First-principles data

Compound  Case  Functional  Remark  Most stable defect charge state with the Fermi energy at the top of the silicon valence band [e]  Defect charge state with the Fermi level at the Si conduction band edge [e]
near-interface O vacancy in HfSiO4/Si(001)  in amorphous HfSiO4, 2.7 Å from interface 1 (HfSiO4 on the top Si(001) surface), site bonded to 2 Hf and 1 Si  TASK  one site in one model; shallow levels aren't counted; includes a wider rearrangement of the stack; a lower structure may be missing  2  0.00